First-principles data

With r²SCAN, we obtain for rhombohedral CoMnN₂ (R3m) a modulus of elasticity in shear of 60 GPa and an elastic modulus (E) of 159 GPa. With r²SCAN, we obtain for monoclinic LiLa₂RuO₆ (P2₁/c) a magnetic moment per atom of 0.0 Bohr magnetons per atom. With HSE, we obtain for tetragonal MgHgSe₂ (I4̄2d) a theoretical minimum direct band gap of 1.69 eV. Calculations on monoclinic Cr₂TiSe₄ (C2/m) with r²SCAN yield a formation energy of -1.0 eV/atom.